First-principles data

1. tetragonal ordered Zr0.75Ti0.25O2 (space group No. 121), (001)-oriented surface: r2SCAN+rVV10 electron affinity (semilocal DFT) 4.12 eV, ionisation energy I at the semilocal level 7.99 eV
2. tetragonal ordered BaHf0.125Ti0.875O3 (space group No. 107), (100)-oriented surface: r2SCAN+rVV10 (remark: from the mean of two faces 3.5 eV apart; the crystal distorts in a learned potential) electron affinity (semilocal DFT) 2.67 eV, ionisation energy I at the semilocal level 4.94 eV
3. monoclinic indium tantalate, (010)-oriented surface: r2SCAN+rVV10 electron affinity (semilocal DFT) 3.04 eV, ionisation energy I at the semilocal level 7.31 eV
4. tetragonal Hg3BeS4 (space group No. 121), (001)-oriented surface: r2SCAN+rVV10 (remark: about 0.3 eV more on a face of like energy) electron affinity (semilocal DFT) 4.76 eV, ionisation energy I at the semilocal level 5.61 eV